Relaxed structures from a DFT study of interstitial Mo in GeSi3 (P-4m2)

They can include metastable forms and reference structures, such as a clean host or a free molecule. Learned potentials proposed many of the starting structures, and made any amorphous part.

A periodic cell (Ge12MoSi36, charge -1, atomic moments summing to 0.5 μB), relaxed in r2SCAN:
49
Lattice="-3.8855 -7.7711 -5.4926 3.8855 -7.7711 5.4926 -7.7711 3.8855 5.4926" pbc="T T T"
Si -1.968 -5.841 -2.776
Si -5.785 -5.827 -2.745
Si -1.982 -3.903 -1.476
Si -1.939 -11.677 -1.439
Si -5.822 -7.786 -1.435
Si -1.943 -7.786 -1.447
Si -5.824 -3.9 -1.427
Ge -3.871 -7.783 -0.031
Ge -7.763 -3.881 -0.006
Ge -0.043 -3.896 -0.045
Ge -3.89 -4.002 0.094
Si -0.008 -9.736 1.346
Si -0.001 -13.631 1.36
Si -3.912 -9.725 1.373
Si -3.869 -5.905 1.447
Si -7.764 -5.838 1.373
Si -0.013 -5.834 1.354
Si 0.001 -1.961 1.359
Si -7.79 -1.943 1.39
Si -3.895 -1.921 1.391
Si -5.844 -9.729 2.731
Si -1.981 -9.728 2.69
Si -1.902 -5.85 2.741
Si -9.713 -5.847 2.719
Si -5.833 -5.85 2.746
Si -1.928 -1.951 2.71
Si -5.835 -1.946 2.713
Si 1.934 -7.767 4.015
Si -1.927 -3.894 4.035
Si -5.831 -11.662 4.07
Mo 0.016 -9.744 4.062
Si -5.824 -7.799 4.076
Si -1.91 -7.784 4.059
Si -5.827 -3.886 4.053
Si -5.841 -0.012 4.065
Ge -7.766 -7.802 5.471
Ge -3.858 -7.79 5.472
Ge 0.026 -7.654 5.549
Ge -7.772 -3.896 5.467
Ge -3.869 -3.889 5.451
Ge 0.006 -3.892 5.458
Ge -3.886 -0.009 5.465
Si -3.85 -5.827 6.848
Si 0.029 -5.769 6.934
Si -3.894 -1.953 6.866
Si -5.763 -5.837 8.144
Si -1.932 -5.831 8.242
Si -5.853 -1.953 8.196
Ge -3.91 -3.908 10.946

A periodic cell (Ge24MoSi72, charge -1, atomic moments summing to 0.2 μB), relaxed in r2SCAN:
97
Lattice="7.7711 0 -10.9852 3.8855 11.6566 -5.4926 7.7711 3.8855 10.9852" pbc="T T T"
Si 9.725 9.713 -13.73
Si 9.719 7.779 -12.385
Si 9.721 11.654 -12.384
Si 13.607 11.65 -12.408
Ge 7.777 7.771 -10.985
Ge 11.661 7.771 -10.984
Ge 11.674 11.652 -10.994
Si 7.724 1.947 -9.552
Si 7.783 5.842 -9.562
Si 11.658 5.84 -9.566
Si 7.783 9.721 -9.579
Si 11.67 9.72 -9.577
Si 15.547 13.602 -9.588
Si 5.817 1.939 -8.223
Si 9.726 1.934 -8.234
Si 5.837 5.821 -8.234
Si 9.722 5.831 -8.234
Si 9.724 9.713 -8.241
Si 13.612 9.709 -8.24
Si 13.609 13.592 -8.246
Si 5.836 3.889 -6.89
Si 9.72 3.886 -6.918
Si 5.833 7.763 -6.887
Si 9.717 7.778 -6.895
Si 13.609 7.772 -6.897
Si 5.84 11.604 -6.922
Si 9.728 11.662 -6.907
Si 13.608 11.658 -6.902
Ge 3.89 0.006 -5.486
Ge 3.894 3.875 -5.486
Ge 7.788 3.88 -5.5
Ge 11.656 3.885 -5.504
Ge 3.887 7.769 -5.492
Ge 7.778 7.768 -5.488
Ge 11.664 7.77 -5.497
Ge 7.815 11.614 -5.491
Ge 11.666 11.655 -5.498
Ge 15.552 11.652 -5.498
Ge 19.395 15.502 -5.486
Si 3.899 1.945 -4.066
Si 7.785 1.943 -4.092
Si 3.893 5.826 -4.084
Si 7.781 5.824 -4.083
Si 11.663 5.831 -4.089
Si 3.903 9.707 -4.071
Si 7.777 9.706 -4.071
Si 11.661 9.718 -4.088
Si 15.544 9.713 -4.089
Si 11.68 13.601 -4.087
Si 15.558 13.6 -4.086
Si 1.958 1.94 -2.752
Si 5.846 1.935 -2.754
Si 13.605 5.82 -2.755
Si 13.605 9.709 -2.752
Si 5.837 5.819 -2.749
Si 9.724 5.823 -2.749
Si 5.841 9.698 -2.741
Si 9.724 9.706 -2.746
Si 9.748 13.593 -2.735
Si 13.619 13.594 -2.743
Si 1.951 3.942 -1.424
Si 5.844 3.877 -1.42
Si 9.723 3.884 -1.414
Si 13.601 3.888 -1.42
Si 5.834 7.765 -1.401
Si 9.72 7.77 -1.407
Si 13.599 7.764 -1.42
Si 9.721 11.649 -1.405
Si 13.606 11.653 -1.405
Mo 1.946 1.938 -0.004
Ge 3.937 3.917 0.008
Ge 7.781 3.88 -0.007
Ge 11.665 3.879 -0.007
Ge 7.779 7.766 -0.001
Ge 11.668 7.766 -0.004
Ge 15.503 7.806 0.005
Ge 7.774 11.649 -0.009
Ge 11.662 11.647 -0.002
Si 3.947 1.95 1.432
Si 7.775 5.827 1.406
Si 11.658 5.828 1.403
Si 7.782 9.715 1.409
Si 11.669 9.712 1.411
Si 11.655 13.6 1.402
Si 5.835 5.825 2.746
Si 9.716 5.822 2.744
Si 9.726 9.705 2.748
Si 9.715 13.595 2.736
Si 13.604 13.569 2.729
Si 5.835 3.892 4.089
Si 9.72 3.888 4.09
Si 9.721 7.767 4.092
Si 9.721 11.66 4.082
Ge 7.779 3.888 5.497
Ge 7.778 7.759 5.495
Si 7.783 5.829 6.92
Si 9.719 9.729 8.226

A periodic cell (Ge24MoSi72), relaxed in r2SCAN:
97
Lattice="7.7711 0 -10.9852 3.8855 11.6566 -5.4926 7.7711 3.8855 10.9852" pbc="T T T"
Si 9.722 9.707 -13.722
Si 9.719 7.774 -12.371
Si 9.724 11.644 -12.377
Si 13.605 11.647 -12.4
Ge 7.774 7.77 -10.974
Ge 11.666 7.764 -10.977
Ge 11.671 11.648 -10.984
Si 7.718 1.939 -9.559
Si 7.782 5.834 -9.562
Si 11.656 5.835 -9.559
Si 7.785 9.716 -9.579
Si 11.669 9.708 -9.58
Si 15.545 13.594 -9.586
Si 9.722 1.938 -8.225
Si 5.836 5.828 -8.229
Si 9.718 5.835 -8.225
Si 9.728 9.712 -8.239
Si 13.61 9.713 -8.236
Si 13.609 13.597 -8.237
Si 5.837 3.89 -6.885
Si 9.719 3.887 -6.906
Si 5.834 7.763 -6.88
Si 9.721 7.776 -6.888
Si 13.609 7.772 -6.893
Si 5.836 11.601 -6.907
Si 9.734 11.662 -6.911
Si 13.612 11.654 -6.896
Ge 3.894 0.003 -5.483
Ge 3.892 3.874 -5.484
Ge 7.785 3.881 -5.491
Ge 11.654 3.882 -5.493
Ge 3.891 7.768 -5.483
Ge 7.78 7.767 -5.484
Ge 11.666 7.77 -5.491
Ge 7.823 11.613 -5.489
Ge 11.668 11.653 -5.497
Ge 15.551 11.654 -5.489
Ge 19.386 15.498 -5.486
Si 3.895 1.938 -4.071
Si 7.788 1.936 -4.094
Si 3.902 5.818 -4.09
Si 7.784 5.821 -4.089
Si 11.656 5.824 -4.093
Si 3.899 9.699 -4.069
Si 7.77 9.699 -4.071
Si 11.658 9.712 -4.092
Si 15.541 9.708 -4.089
Si 11.676 13.597 -4.098
Si 15.555 13.595 -4.085
Si 1.948 1.941 -2.751
Si 5.846 1.94 -2.757
Si 13.597 5.826 -2.755
Si 1.951 5.854 -2.759
Si 5.843 5.821 -2.747
Si 9.721 5.824 -2.742
Si 5.834 9.698 -2.732
Si 9.719 9.704 -2.743
Si 13.599 9.713 -2.747
Si 9.752 13.594 -2.725
Si 13.612 13.599 -2.742
Si 1.949 3.942 -1.417
Si 5.846 3.873 -1.417
Si 9.722 3.883 -1.402
Si 13.593 3.888 -1.419
Si 5.836 7.757 -1.395
Si 9.718 7.765 -1.399
Si 13.59 7.762 -1.418
Si 9.717 11.64 -1.395
Si 13.607 11.654 -1.4
Mo 1.948 1.94 0.005
Ge 3.936 3.925 0.005
Ge 7.78 3.887 -0.002
Ge 11.663 3.878 -0.001
Ge 7.778 7.767 0.007
Ge 11.66 7.768 0.002
Ge 15.502 7.81 0
Ge 7.769 11.651 0
Ge 11.664 11.651 0.003
Si 3.95 1.942 1.428
Si 7.776 5.825 1.407
Si 11.655 5.822 1.398
Si 7.781 9.71 1.407
Si 11.667 9.709 1.408
Si 11.655 13.597 1.4
Si 9.715 13.594 2.744
Si 13.603 13.573 2.736
Si 5.836 5.831 2.753
Si 9.718 5.825 2.751
Si 13.579 5.825 2.772
Si 9.723 9.71 2.752
Si 5.83 3.891 4.097
Si 9.724 3.884 4.096
Si 9.72 7.767 4.096
Si 9.723 11.654 4.094
Ge 7.777 3.887 5.496
Ge 7.777 7.763 5.499
Si 7.775 5.824 6.91

A periodic cell (Ge24MoSi72, charge +3, atomic moments summing to 2 μB), relaxed in r2SCAN:
97
Lattice="7.7711 0 -10.9852 3.8855 11.6566 -5.4926 7.7711 3.8855 10.9852" pbc="T T T"
Si 9.722 7.783 -12.368
Si 9.723 11.637 -12.374
Si 13.605 11.633 -12.386
Ge 11.669 7.77 -10.984
Ge 11.664 11.654 -10.981
Si 7.783 5.85 -9.556
Si 11.656 5.85 -9.552
Si 7.795 9.718 -9.594
Si 11.67 9.71 -9.579
Si 15.541 13.597 -9.583
Si 7.7 1.942 -9.538
Si 9.722 1.941 -8.202
Si 9.718 5.842 -8.225
Si 9.723 9.709 -8.242
Si 13.608 9.712 -8.238
Si 13.61 13.598 -8.235
Si 5.839 3.901 -6.884
Si 9.719 3.906 -6.895
Si 5.833 7.753 -6.875
Si 9.723 7.781 -6.887
Si 13.603 7.772 -6.898
Si 5.832 11.582 -6.94
Si 9.746 11.666 -6.922
Si 13.604 11.652 -6.903
Ge 7.778 3.88 -5.489
Ge 11.66 3.879 -5.487
Ge 7.781 7.768 -5.494
Ge 11.666 7.772 -5.496
Ge 7.83 11.606 -5.49
Ge 11.67 11.648 -5.492
Ge 15.542 11.657 -5.498
Ge 19.372 15.489 -5.494
Si 3.911 1.945 -4.09
Si 7.796 1.938 -4.095
Si 3.91 5.824 -4.103
Si 7.784 5.825 -4.09
Si 11.643 5.83 -4.104
Si 3.897 9.689 -4.061
Si 7.77 9.688 -4.061
Si 11.659 9.708 -4.096
Si 15.527 9.706 -4.105
Si 11.678 13.598 -4.116
Si 15.541 13.592 -4.094
Si 5.851 1.943 -2.764
Si 5.839 5.832 -2.752
Si 13.585 5.826 -2.767
Si 13.599 9.72 -2.751
Si 17.487 9.78 -2.797
Si 9.719 5.828 -2.746
Si 5.834 9.697 -2.731
Si 9.73 9.707 -2.745
Si 9.795 13.598 -2.697
Si 13.604 13.599 -2.748
Si 17.475 13.598 -2.748
Si 5.862 3.876 -1.431
Si 9.718 3.885 -1.413
Si 13.574 3.892 -1.432
Si 1.95 3.959 -1.446
Si 5.841 7.757 -1.393
Si 9.713 7.767 -1.406
Si 13.573 7.762 -1.432
Si 9.712 11.635 -1.392
Si 13.599 11.658 -1.409
Mo 1.945 1.942 -0.003
Ge 3.948 3.937 0.003
Ge 7.785 3.894 0
Ge 11.652 3.876 0
Ge 7.781 7.771 0.004
Ge 11.651 7.775 -0.001
Ge 15.488 7.823 -0.004
Ge 7.775 11.658 0.007
Ge 11.667 11.653 -0.002
Ge 15.535 11.655 -0.008
Si 3.968 1.946 1.45
Si 7.779 5.831 1.398
Si 11.643 5.825 1.38
Si 7.771 9.711 1.4
Si 11.652 9.713 1.4
Si 11.64 13.602 1.392
Si 5.847 5.833 2.747
Si 9.715 5.828 2.746
Si 9.712 9.713 2.74
Si 13.59 9.713 2.74
Si 13.603 13.53 2.699
Si 9.712 13.589 2.744
Si 13.532 5.826 2.792
Si 5.825 3.906 4.099
Si 9.716 3.886 4.079
Si 9.715 7.771 4.08
Si 9.708 11.649 4.085
Ge 7.783 3.882 5.487
Ge 11.648 3.889 5.488
Ge 7.778 7.768 5.483
Ge 11.649 7.769 5.484
Ge 11.646 11.659 5.483
Si 7.752 5.827 6.889
Si 9.714 5.826 8.198

A periodic cell (Ge12MoSi36), relaxed in r2SCAN:
49
Lattice="-3.8855 -7.7711 -5.4926 3.8855 -7.7711 5.4926 -7.7711 3.8855 5.4926" pbc="T T T"
Mo -3.882 -7.771 -2.74
Si -5.821 -5.806 -2.736
Si -1.967 -11.649 -1.414
Si -1.901 -7.758 -1.366
Si -5.81 -3.884 -1.397
Si -1.976 -3.896 -1.417
Si -5.872 -7.78 -1.342
Ge -3.872 -11.672 0.016
Ge -7.756 -3.886 -0.01
Ge -3.886 -3.872 0.014
Ge -0.026 -3.929 -0.037
Ge -3.863 -7.765 0.075
Si -0.002 -13.562 1.327
Si -0.008 -2.002 1.336
Si -3.878 -9.735 1.404
Si -0.003 -9.731 1.409
Si -7.778 -5.806 1.401
Si -3.885 -5.799 1.412
Si -0.008 -5.826 1.411
Si -7.767 -1.952 1.383
Si -3.874 -1.935 1.405
Si -5.82 -9.716 2.742
Si -9.717 -5.842 2.736
Si -5.826 -5.813 2.741
Si -9.699 -1.935 2.735
Si -5.826 -1.939 2.741
Si -1.941 -9.715 2.755
Si -1.942 -5.821 2.76
Si 1.931 -5.824 2.752
Si -1.947 -1.963 2.774
Si -5.803 -11.657 4.072
Si -5.816 -7.766 4.067
Si -1.946 -7.77 4.085
Si 1.916 -7.774 4.073
Si -5.812 -3.879 4.078
Si -1.92 -3.886 4.104
Si -5.84 0.004 4.067
Ge -7.774 -7.744 5.448
Ge -3.888 -7.775 5.493
Ge -0.005 -7.775 5.496
Ge -7.733 -3.89 5.514
Ge -3.879 -3.889 5.49
Ge -3.926 0.004 5.524
Si -3.883 -5.831 6.89
Si 0.019 -5.842 6.895
Si -3.889 -1.957 6.901
Si -5.827 -5.837 8.237
Si -1.934 -5.826 8.23
Ge -3.878 -3.921 10.907

A periodic cell (Ge24MoSi72), relaxed in r2SCAN:
97
Lattice="7.7711 0 -10.9852 3.8855 11.6566 -5.4926 7.7711 3.8855 10.9852" pbc="T T T"
Si 9.708 9.693 -13.724
Mo 11.655 11.648 -13.729
Si 9.736 7.77 -12.382
Si 9.663 11.651 -12.332
Si 13.654 11.658 -12.33
Ge 11.665 7.749 -10.978
Ge 7.782 7.774 -10.997
Ge 11.662 11.643 -10.917
Si 7.774 2 -9.631
Si 7.776 5.843 -9.579
Si 11.656 5.819 -9.571
Si 7.779 9.707 -9.576
Si 11.661 9.683 -9.572
Si 15.542 13.616 -9.576
Si 9.734 1.944 -8.233
Si 5.836 5.818 -8.242
Si 9.712 5.824 -8.232
Si 5.832 9.71 -8.241
Si 9.721 9.702 -8.238
Si 13.605 9.699 -8.235
Si 13.599 13.597 -8.239
Si 5.84 3.882 -6.892
Si 9.7 3.882 -6.894
Si 5.844 7.767 -6.905
Si 9.714 7.769 -6.886
Si 13.605 7.763 -6.886
Si 5.858 11.656 -6.897
Si 9.725 11.655 -6.902
Si 13.599 11.653 -6.898
Ge 3.892 3.881 -5.5
Ge 7.771 3.893 -5.489
Ge 11.649 3.886 -5.503
Ge 7.771 7.777 -5.484
Ge 11.659 7.768 -5.493
Ge 7.79 11.652 -5.5
Ge 11.66 11.654 -5.495
Ge 15.54 11.658 -5.494
Si 3.891 1.958 -4.079
Si 7.773 1.962 -4.086
Si 3.891 5.818 -4.081
Si 7.768 5.837 -4.083
Si 11.654 5.829 -4.091
Si 3.895 9.663 -4.141
Si 7.771 9.729 -4.086
Si 11.656 9.715 -4.09
Si 15.547 9.718 -4.089
Si 11.659 13.6 -4.09
Si 15.551 13.609 -4.09
Si 13.596 5.82 -2.751
Si 13.603 9.709 -2.752
Si 13.606 13.593 -2.753
Si 1.948 1.939 -2.745
Si 5.836 1.946 -2.743
Si 1.947 5.83 -2.747
Si 5.83 5.828 -2.739
Si 9.714 5.825 -2.748
Si 5.841 9.694 -2.745
Si 9.717 9.709 -2.749
Si 9.716 13.592 -2.749
Si 1.953 3.886 -1.407
Si 5.83 3.887 -1.392
Si 9.712 3.886 -1.402
Si 13.585 3.885 -1.4
Si 5.821 7.771 -1.396
Si 9.712 7.771 -1.404
Si 13.588 7.768 -1.411
Si 9.735 11.654 -1.404
Si 13.61 11.655 -1.406
Ge 3.888 3.873 0.006
Ge 7.774 3.884 0.003
Ge 11.65 3.88 -0.003
Ge 7.769 7.763 -0.007
Ge 11.654 7.764 -0.002
Ge 15.544 7.803 -0.027
Ge 7.814 11.652 0.026
Ge 11.676 11.652 0.004
Si 3.888 1.93 1.401
Si 7.773 5.832 1.404
Si 11.66 5.819 1.399
Si 7.774 9.697 1.409
Si 11.66 9.709 1.406
Si 11.66 13.603 1.405
Si 5.832 5.819 2.748
Si 9.721 5.823 2.739
Si 13.585 5.837 2.741
Si 9.715 9.699 2.744
Si 9.717 13.6 2.746
Si 5.824 3.88 4.091
Si 9.704 3.884 4.081
Si 9.719 7.762 4.092
Si 9.699 11.652 4.077
Ge 7.765 3.881 5.491
Ge 11.627 3.888 5.514
Ge 7.779 7.765 5.496
Ge 11.656 11.618 5.458
Si 7.774 5.825 6.901
Ge 7.781 3.884 10.923

A periodic cell (Ge12MoSi36), relaxed in r2SCAN:
49
Lattice="-3.8855 -7.7711 -5.4926 3.8855 -7.7711 5.4926 -7.7711 3.8855 5.4926" pbc="T T T"
Si -5.856 -5.844 -2.777
Si -1.941 -11.657 -1.434
Si -5.843 -7.781 -1.442
Si -1.941 -7.783 -1.44
Si -5.848 -3.909 -1.433
Si -1.955 -3.905 -1.436
Ge 0.004 -11.553 0.047
Ge -3.894 -7.774 -0.037
Ge -7.811 -3.9 -0.042
Ge -3.899 -3.899 -0.029
Ge -0.015 -0.11 0.057
Si -3.862 -9.725 1.349
Si -7.79 -5.841 1.345
Si -0.032 -13.579 1.398
Si 0.018 -9.66 1.434
Si -3.903 -5.839 1.372
Si -0.043 -5.838 1.372
Si -7.787 -1.965 1.359
Si -3.897 -1.962 1.372
Si 0.007 -2.017 1.44
Si -5.794 -9.732 2.66
Si -1.946 -9.731 2.741
Si -9.68 -5.846 2.73
Si -5.863 -5.838 2.695
Si -1.972 -5.849 2.73
Si -9.716 -1.96 2.715
Si -5.843 -1.968 2.716
Si -1.964 -1.965 2.737
Si -5.851 -11.7 4.01
Si -5.844 -7.768 4.007
Si -5.835 -3.91 4.048
Si -5.842 -0.026 4.048
Mo -7.788 -9.737 4.065
Si -1.959 -7.788 4.069
Si 1.919 -7.802 4.059
Si -1.95 -3.916 4.066
Ge -3.921 -7.801 5.453
Ge -0.015 -7.781 5.486
Ge -7.767 -3.894 5.461
Ge -3.892 -3.928 5.459
Ge 0.003 -3.916 5.471
Ge -7.775 -0.009 5.46
Ge -3.899 -0.014 5.46
Si -3.896 -5.866 6.844
Si -3.908 -1.974 6.823
Si -0.028 -5.844 6.876
Si -1.977 -5.862 8.196
Si -5.796 -5.842 8.224
Si -5.87 -1.97 8.178

A periodic cell (Ge12MoSi36, charge +3, net moment 3 μB), relaxed in HSE06:
49
Lattice="-3.8855 -7.7711 -5.4926 3.8855 -7.7711 5.4926 -7.7711 3.8855 5.4926" pbc="T T T"
Si -1.946 -9.715 -2.733
Si -5.901 -5.834 -2.691
Si -1.928 -5.828 -2.711
Si -1.961 -11.672 -1.426
Si -5.82 -7.794 -1.389
Si -1.949 -7.788 -1.404
Si -5.805 -3.856 -1.415
Si -1.95 -3.866 -1.406
Ge -3.888 -11.642 -0.006
Ge -0.041 -11.606 -0.004
Ge -7.758 -7.777 0.007
Ge -3.886 -7.768 0.002
Ge -0.015 -7.761 -0.002
Ge -7.736 -3.928 -0.002
Ge -3.885 -3.891 0.006
Ge -0.016 -3.887 0.003
Ge -0.062 -0.037 0.019
Si -3.859 -9.71 1.395
Si 0.017 -9.689 1.414
Si -7.799 -5.852 1.417
Si -3.861 -5.836 1.387
Si -0.019 -5.826 1.394
Si 0.005 -1.962 1.428
Si -3.857 -1.948 1.387
Si -0.078 -13.587 1.463
Si -7.684 -1.941 1.458
Si -5.815 -9.738 2.699
Si -1.933 -9.711 2.733
Si -5.821 -5.757 2.688
Si -1.944 -5.818 2.748
Si 1.922 -5.823 2.726
Si 1.939 -9.707 2.76
Si -5.741 -1.953 2.795
Si -1.941 -1.948 2.756
Si -5.845 -11.739 4.04
Si -5.813 -7.697 4.037
Si -1.912 -7.776 4.056
Si 1.917 -7.745 4.066
Si -5.831 -3.898 4.134
Si -1.937 -3.885 4.088
Si -5.835 -0.005 4.131
Mo -5.836 -9.711 5.476
Ge -0.002 -7.775 5.501
Ge -3.822 -7.74 5.496
Ge -3.862 -3.882 5.497
Si -3.912 -5.81 6.911
Si 0.004 -5.814 6.86
Si -3.906 -1.944 6.905
Si -1.941 -5.91 8.193

A periodic cell (Ge12MoSi36, charge +2, net moment 2 μB), relaxed in HSE06:
49
Lattice="-3.8855 -7.7711 -5.4926 3.8855 -7.7711 5.4926 -7.7711 3.8855 5.4926" pbc="T T T"
Si -1.946 -9.715 -2.727
Si -5.88 -5.821 -2.719
Si -1.932 -5.83 -2.675
Si -1.951 -11.671 -1.417
Si -5.822 -7.779 -1.4
Si -1.946 -7.794 -1.39
Si -5.812 -3.857 -1.413
Si -1.95 -3.863 -1.391
Ge -3.888 -11.636 0
Ge -0.02 -11.613 -0.006
Ge -7.763 -7.773 0.002
Ge -3.89 -7.774 0.004
Ge -0.006 -7.769 0.005
Ge -7.747 -3.924 -0.016
Ge -3.887 -3.886 0.01
Ge -0.01 -3.88 0.007
Ge -0.046 -0.044 0.005
Si -3.881 -9.706 1.41
Si 0.016 -9.705 1.416
Si -7.805 -5.841 1.411
Si -3.868 -5.836 1.389
Si -0.007 -5.825 1.392
Si 0.006 -1.955 1.429
Si -3.864 -1.946 1.39
Si -0.038 -13.608 1.465
Si -7.732 -1.923 1.465
Si -5.827 -9.738 2.739
Si -1.938 -9.71 2.734
Si -5.831 -5.765 2.689
Si -1.938 -5.818 2.743
Si 1.932 -5.825 2.733
Si 1.942 -9.714 2.758
Si -5.771 -1.954 2.772
Si -1.945 -1.945 2.756
Si -5.849 -11.752 4.049
Si -5.807 -7.686 4.048
Si -1.912 -7.773 4.052
Si 1.931 -7.758 4.063
Si -5.83 -3.898 4.12
Si -1.939 -3.886 4.088
Si -5.837 -0.005 4.114
Mo -5.819 -9.714 5.486
Ge 0.005 -7.776 5.492
Ge -3.83 -7.733 5.47
Ge -3.87 -3.882 5.497
Si -3.912 -5.82 6.898
Si 0.004 -5.817 6.855
Si -3.895 -1.944 6.904
Si -1.941 -5.901 8.185

A periodic cell (Ge12MoSi36), relaxed in HSE06:
49
Lattice="-3.8855 -7.7711 -5.4926 3.8855 -7.7711 5.4926 -7.7711 3.8855 5.4926" pbc="T T T"
Si -1.941 -9.716 -2.726
Si -5.862 -5.828 -2.736
Si -1.936 -5.819 -2.727
Si -1.935 -11.667 -1.41
Si -5.829 -7.776 -1.399
Si -1.944 -7.767 -1.416
Si -5.822 -3.874 -1.417
Si -1.948 -3.878 -1.406
Ge -3.882 -11.636 -0.003
Ge -0.018 -11.609 0.014
Ge -3.878 -7.784 -0.001
Ge -0.008 -7.769 0.004
Ge -7.74 -3.929 0.002
Ge -3.884 -3.876 -0.002
Ge -0.005 -3.878 0.003
Ge -0.027 -0.046 0.02
Si -0.053 -13.604 1.419
Si -3.871 -9.71 1.414
Si 0.016 -9.701 1.414
Si -7.797 -5.838 1.409
Si -3.888 -5.834 1.381
Si -0.006 -5.822 1.389
Si 0.016 -1.954 1.42
Si -7.725 -1.938 1.418
Si -3.867 -1.943 1.397
Si -5.809 -9.742 2.738
Si -1.928 -9.709 2.745
Si -5.837 -5.814 2.721
Si -1.948 -5.825 2.736
Si 1.936 -9.706 2.766
Si -5.795 -1.947 2.764
Si -1.936 -1.949 2.756
Si -5.824 -11.721 4.062
Si -1.932 -7.768 4.067
Si 1.945 -7.758 4.084
Si -5.812 -7.725 4.065
Si -5.833 -3.903 4.1
Si -1.948 -3.894 4.093
Si -5.833 0.007 4.096
Mo -5.82 -9.713 5.507
Ge 0.001 -7.772 5.493
Ge -3.839 -7.736 5.497
Ge -3.887 -3.881 5.506
Ge -3.892 -0.003 5.505
Si -3.916 -5.823 6.898
Si -0.017 -5.816 6.869
Si -3.883 -1.94 6.904
Si -1.963 -5.855 8.214
Si -5.831 -1.942 8.231

A periodic cell (Ge12MoSi36, charge -1, net moment 1 μB), relaxed in HSE06:
49
Lattice="-3.8855 -7.7711 -5.4926 3.8855 -7.7711 5.4926 -7.7711 3.8855 5.4926" pbc="T T T"
Si -1.945 -9.708 -2.725
Si -5.86 -5.834 -2.738
Si -1.933 -11.665 -1.41
Si -5.827 -7.775 -1.394
Si -1.946 -7.748 -1.423
Si -5.825 -3.876 -1.423
Si -1.951 -3.898 -1.413
Ge -3.884 -11.646 0
Ge -0.017 -11.625 0.014
Ge -7.771 -7.771 0.024
Ge -3.874 -7.782 0.006
Ge -0.009 -7.767 0.002
Ge -7.739 -3.924 -0.002
Ge -3.886 -3.876 -0.003
Ge -0.005 -3.879 -0.001
Ge -0.022 -0.037 0.01
Si -0.073 -13.61 1.411
Si -3.889 -9.715 1.415
Si 0.014 -9.71 1.404
Si -7.793 -5.83 1.414
Si -3.899 -5.831 1.391
Si -0.003 -5.822 1.391
Si -7.71 -1.947 1.415
Si -3.871 -1.94 1.396
Si 0.015 -1.946 1.413
Si -1.933 -9.71 2.736
Si -5.841 -5.806 2.745
Si -1.949 -5.825 2.737
Si -9.71 -1.934 2.732
Si -5.807 -9.724 2.768
Si 1.931 -9.716 2.766
Si -5.795 -1.938 2.775
Si -1.935 -1.949 2.755
Si -5.819 -11.716 4.043
Si -5.803 -7.716 4.048
Si -1.937 -7.773 4.066
Si 1.949 -7.762 4.079
Si -5.83 -3.885 4.102
Si -1.951 -3.894 4.092
Si -5.823 0.007 4.102
Mo -5.821 -9.711 5.505
Ge 0.003 -7.772 5.491
Ge -3.838 -7.749 5.5
Ge -3.888 -3.889 5.513
Si -3.915 -5.835 6.902
Si -0.024 -5.823 6.876
Si -3.864 -1.946 6.911
Si -1.968 -5.851 8.228
Si -5.824 -1.941 8.23

A periodic cell (Ge12MoSi36, charge +4, net moment 4 μB), relaxed in HSE06:
49
Lattice="-3.8855 -7.7711 -5.4926 3.8855 -7.7711 5.4926 -7.7711 3.8855 5.4926" pbc="T T T"
Mo -3.895 -7.769 -2.739
Si -5.846 -5.793 -2.747
Si -1.978 -11.67 -1.398
Si -5.805 -3.864 -1.389
Si -1.974 -3.877 -1.408
Si -5.915 -7.76 -1.32
Si -1.849 -7.77 -1.341
Ge -7.754 -3.888 -0.023
Ge -3.878 -3.867 -0.001
Ge -3.863 -7.772 0.068
Si -0.002 -13.52 1.321
Si -0.021 -2.034 1.331
Si -3.884 -9.744 1.422
Si -0.001 -9.722 1.435
Si -7.765 -5.795 1.405
Si -3.888 -5.793 1.411
Si -0.008 -5.839 1.436
Si -7.75 -1.954 1.376
Si -3.9 -1.921 1.394
Si -5.829 -9.718 2.741
Si -1.941 -9.707 2.742
Si -9.709 -5.852 2.734
Si -5.829 -5.829 2.739
Si -1.95 -5.832 2.743
Si -9.681 -1.933 2.73
Si -5.829 -1.943 2.74
Si -1.976 -1.961 2.757
Si -5.79 -11.657 4.081
Si -5.802 -7.77 4.075
Si -1.956 -7.769 4.094
Si 1.91 -7.775 4.09
Si -5.794 -3.888 4.071
Si -1.929 -3.9 4.108
Si -5.826 0.001 4.064
Ge -7.768 -7.689 5.417
Ge -7.781 -0.096 5.43
Ge -3.885 -7.772 5.482
Ge -0.014 -7.763 5.471
Ge -7.67 -3.895 5.534
Ge -3.874 -3.89 5.479
Ge 0 -3.901 5.498
Ge -3.973 -0.004 5.559
Si -3.877 -5.83 6.891
Si -0.01 -5.844 6.9
Si -3.884 -1.974 6.915
Si -5.807 -5.826 8.225
Si -1.947 -5.822 8.232
Si -5.824 -1.949 8.237
Ge -3.876 -3.914 10.908

A periodic cell (Ge12MoSi36, charge -2, net moment 2 μB), relaxed in HSE06:
49
Lattice="-3.8855 -7.7711 -5.4926 3.8855 -7.7711 5.4926 -7.7711 3.8855 5.4926" pbc="T T T"
Si -1.933 -9.71 -2.731
Si -5.857 -5.835 -2.732
Si -1.933 -11.66 -1.407
Si -5.838 -7.773 -1.396
Si -1.943 -7.751 -1.424
Si -5.827 -3.88 -1.42
Si -1.937 -3.891 -1.432
Ge -3.883 -11.656 0.01
Ge -0.005 -11.627 0.001
Ge -7.772 -7.773 0.038
Ge -3.875 -7.776 0.007
Ge -0.003 -7.769 0.007
Ge -7.746 -3.914 0.009
Ge -3.868 -3.873 -0.017
Ge 0.001 -3.873 0
Ge -0.023 -0.021 0.022
Si -0.071 -13.59 1.449
Si -3.906 -9.714 1.42
Si 0.005 -9.718 1.402
Si -7.776 -5.827 1.419
Si -3.891 -5.814 1.391
Si 0.001 -5.819 1.394
Si -7.705 -1.938 1.424
Si -3.874 -1.943 1.396
Si 0.018 -1.939 1.413
Si -1.941 -9.719 2.737
Si 1.94 -9.716 2.746
Si -5.82 -5.798 2.745
Si -1.944 -5.824 2.742
Si -9.7 -1.938 2.736
Si -5.832 -9.729 2.765
Si 1.944 -5.831 2.751
Si -5.796 -1.938 2.773
Si -1.934 -1.943 2.751
Si -5.831 -11.71 4.027
Si -5.835 -7.719 3.994
Si -1.943 -7.777 4.065
Si 1.95 -7.776 4.078
Si -5.825 -3.882 4.101
Si -1.947 -3.889 4.089
Si -5.816 0.001 4.103
Mo -5.836 -9.708 5.51
Ge -3.857 -7.758 5.483
Ge 0.003 -7.776 5.496
Ge -3.885 -3.898 5.513
Si -3.901 -5.848 6.892
Si -0.028 -5.835 6.889
Si -3.882 -1.954 6.913
Si -1.965 -5.852 8.24
